{"formula": "α-Ga2O3 (R-3c) containing 2.6×10²¹ cm⁻³ substitutional Zr on Ga sites (6.25% site fraction)", "case": "neutral dopants on a regular lattice, r2SCAN cell of the dopant-free crystal, SOC off", "xc": "DFT-r2SCAN", "remark": "not checked against measurements", "centroid of the Zr d resonance in the conduction band with respect to the VBM [eV]": 5.70, "bottom of the Zr d level in the conduction band, measured from the valence band maximum [eV]": 5.59, "E_max(Zr d level in CB) − E_v [eV]": 5.97, "fractional occupancy f of the Zr d resonance in the conduction band [%]": 0.0, "degree of localisation on Zr of the Zr d level in the conduction band [%]": 72}